## rutile TiO2 with 2 Al_Ti and 1 V_O per 8-f.u. cell, lowest arrangement found, (101) film clamped to the lattice of SnO2, space group P1
LDA results
remark: not checked against measurements; the film keeps a shear from its dopants' order
strain imposed on the film's plane through the basal lattice constant (positive if tensile): 4.90 %
strain imposed on the film's plane through lattice constant c (positive if tensile): 9.05 %

## one Ar atom on free-standing pristine monolayer 1H-WSe2, in its well within the opening
r²SCAN+rVV10 results
remark: bonds of the sheet break open; new bonds form within the sheet
theoretical gap between the filled and empty levels at Γ (in a periodic sheet of 81 atoms): 0.61 eV

## m-HfO2, Nb–Ca defect pair (NbHf–CaHf), charge 0, spin 1/2, about C1 symmetry, nucleus: Hf with 7 O at 2.04 to 2.25 Å, 3.79 Å from the atom with the most spin
DD-PBE0 on HSE06 geometries results
remark: this charge is never the stable one
net spin on the atom (in its Voronoi cell): -0.001 electrons

## interstitial C near the interface of Al2O3 on 4H-SiC(0001), 4.0 Å into the amorphous Al2O3 from interface 2, the C face, (000-1), of 4H-SiC against Al2O3, bonded to 1 Al + 2 O at charge +2, bonded to 5 Al at charge -4
TASK results
remark: one site in one model; one charge is only metastable; the glass itself may hold the carrier; includes a wider rearrangement of the stack; not converged with the cell's size; its depth differs with its charge; the same calculation in HSE06 missed its lab check
transition level above valence band of 4H-SiC (0/-1): 3.25 eV

## wurtzite AlN, Zn–S defect pair (ZnAl–SN), charge +1, spin 1/2, about Cs symmetry
HSE06 results
net spin on all the Al atoms: 0.00 electrons
net spin on all the N atoms: 0.90 electrons
net spin on all the S atoms: 0.04 electrons
net spin on all the Zn atoms: 0.05 electrons

## acid dissociation [Sn(C6H6O7)(H2O)] ⇌ [Sn(C6H5O7)(H2O)]⁻ + H⁺ in water, ligand, in any protonation state: citrate
ωB97M-V/C-PCM//B3LYP-D4 with no outer waters and a literature proton hydration energy results
remark: the same calculation in ωB97M-V/SMD missed its lab check
pKa at 25 °C: -1.2

## cubic BAs (F-43m, cubic), under a constant hydrostatic tension of 2 GPa, in tension along [111], other stresses relaxed, stress and strain counted from the hydrostatic state
r2SCAN results
volume change (at 1% tensile strain): 0.8 %
volume change (at 2.5% tensile strain): 2.1 %
volume change (at 5% tensile strain): 4.3 %
volume change (at 7.5% tensile strain): 6.6 %
volume change (at 10% tensile strain): 9.0 %
volume change (at 12.5% tensile strain): 11.3 %

## zinc-blende GaAs (F-43m), W on Ga's site, charge +1, spin 1, about Td symmetry, nucleus: As with 1 W at 2.46 Å and 3 Ga at 2.49 Å, 2.46 Å from the atom with the most spin, mean of 4 alike
HSE06 results
remark: the isotropic part lacks core polarization; in a test radical the isotropic part was over 25% off the all-electron value
principal ⁷⁵As hyperfine value (smallest in size): -36.3 MHz
principal ⁷⁵As hyperfine value (middle in size): -36.3 MHz
principal ⁷⁵As hyperfine value (largest in size): -53.4 MHz